formula	space group	system	functional	result
trititanium aluminide (Ti3Al)	P63/mmc	point defect Mo(Ti), 1 in 18	DFT-r2SCAN	lattice constant a 5.759 Å; lattice constant c 4.621 Å; mean distance from the doped site to its 12 nearest neighbours 2.846 Å; change in volume per atom -0.656 %
YAg5Al7	C2	point defect V(Al)^0 (next to 4 Ag and 6 Al), 26-atom cell	DFT (LDA)	density of states within about 0.4 eV of the Fermi level 0.283 states/eV per atom